Calculated properties

formula & case & method & remark & net Bader charge per unit area of the lower ZrSi$_2$ [e/nm²] & Bader charge per area on the Ru (positive = electron loss) [e/nm²] & upper-ZrSi$_2$ net Bader charge per unit area [e/nm²] \\
\hline
C49 ZrSi2(001) / 4 atomic planes of hcp Ru(0001) / C49 ZrSi2(001) junction & stack listed bottom to top, 4:17:4 surface unit cells, maximum strain 2.5%, twist between close-packed rows of successive crystals 10° then 10° & DFT (r2SCAN) & an idealized interface & 4.1 & -8.1 & 4.1 \\